DFT results

With PBE, we obtain for NiCo2MnC2 in C222 a magnetization M of 0.28 Bohr magnetons per atom.